Crystal & Symmetry & System & Method & Remark & Electron band mass [m0] \\
\hline
trigonal GaAlBN₃ & #164 & - & rVV10 & - & 0.33 \\
monoclinic ordered InP₀.₂₅As₀.₇₅ & #7 & - & r2SCAN & - & 0.04 \\
PbSnS2 & P21/c & - & PBE & doubtful: the k-points may have missed a band edge, or a crossing of bands & 0.23 \\
rhombohedral SrAl₂B₂O₇ & #155 & at the lattice parameters of BaAl₂B₂O₇ & LDA & - & 0.53 \\
trigonal ordered AlIn₀.₅Ga₀.₅O₃ & #164 & at the lattice parameters of Sc₂InGaO₆ & PBEsol & - & 0.21 \\
rhombohedral As₂O₂Te & #160 & - & rev-vdW-DF2 & doubtful: the gap is so narrow that the bands may be inverted & 0.24 \\
monoclinic ordered Sn₀.₂₅Ge₀.₇₅O & #6 & - & r2SCAN & - & 0.54 \\
orthorhombic BaPbTi₂O₆ & #38 & - & PBE & - & 0.87 \\
monoclinic ordered Hg₀.₅Zn₀.₅S & #8 & -1.5% [010] uniaxial strain & PBEsol & - & 0.07 \\
monoclinic GeSi₂O₆ & #5 & biaxially strained by +0.5% in the (100) plane & PBE & - & 0.55 \\
rhombohedral NaAuBr₂ & #166 & - & PBEsol & - & 0.24 \\
orthorhombic CsAu₂Cl₃ & #63 & - & rev-vdW-DF2 & doubtful: it relaxed to a cell whose proportions differ from the given one's by over 8% & 0.58 \\